Compound & Symmetry & Method & Formation energy per atom [eV per atom] \\
\hline
Sr2LiAgIn4Sn2 & No. 38 & r2SCAN meta-GGA & -0.46 \\